{"compound": "Mg6Bi2PN", "space_group": "Fm-3m", "system": "holes", "method": "HSE06+SOC", "peak thermoelectric power factor per relaxation time at 300 K [×10¹⁰ W/(m K² s)]": 6.9, "peak thermoelectric power factor per relaxation time at 600 K [×10¹⁰ W/(m K² s)]": 24, "peak thermoelectric power factor per relaxation time at 900 K [×10¹⁰ W/(m K² s)]": 41}